α-quartz SiO2 (P3221), Sn on Si's site, charge -1, spin 1/2, about C1 symmetry, nucleus: O with 2 Si at 1.61 to 1.62 Å, 3.33 Å from the atom with the most spin | HSE (remark: a lower, rearranged state exists) | spin-up minus spin-down p occupation in the atom's PAW sphere 0.007 electrons